Computed values

Pd$_8$GaBi$_2$ [C2/m, no. 12] / r2SCAN / average interband ε₂ between 800 and 2500 nm 46
C$_6$H$_{28}$As$_4$N$_2$O$_{20}$Zn$_4$ [P$\bar{1}$, no. 2] / r2SCAN+rVV10 / formation energy per atom -0.9 eV per atom